First-principles data

Ni2Y2La (Cmmm, No. 65) was studied in r²SCAN, where its formation energy equals -0.26 eV/atom. Within a calculation of effective masses (r²SCAN on HSE06's structure, without spin-orbit coupling), CuYTe2 (P3m1, No. 156) is found to have a hole mass in the lightest direction of 0.304 mₑ, a hole mass in the heaviest direction of 0.706 mₑ and a holes' distance to the next band at their edge of 0.01 eV. Within r²SCAN, M-fergusonite lutetium orthoniobate is found to have a formation energy of -3.43 eV/atom. Within r²SCAN, Cs2BiH (Cmcm) is found to have a calculated Kane energy of the transition across the least direct gap of 0.61 eV and a calculated height of the onset of absorption above the band gap of 0.63 eV. MnTiGe (Pnma, No. 62) was studied in r²SCAN, where its root-mean-square Fermi velocity equals 1.79 10⁵ m/s and its excess of the majority spin's squared plasma frequency over the minority's equals 0.0 eV². NaGeAs (R3m, No. 160) was studied in r²SCAN+rVV10, averaged at 300 K, where its mean hole mass equals 0.39 mₑ. VZrP (I4/mmm, No. 139) was studied in r²SCAN, where its density equals 6.18 g/cm³, its energy above competing phases equals 9 meV/atom, its cohesive energy equals 5.79 eV/atom and its states at Fermi level equals 0.47 per eV per atom. Within r²SCAN+rVV10, RbZr2Pd2As3 (P-4m2) is found to have a magnetic moment of 0.00 μB/atom.